TASK gives the (11-20) surface plane of rhombohedral NiPdF6 (space group R-3) (12.3 Å slab) a maximum local spin moment of 1.780 μB. PBEsol predicts that the (001) surface plane of orthorhombic gadolinium indate (8.3 Å slab) has a maximum local spin moment of 6.858 μB.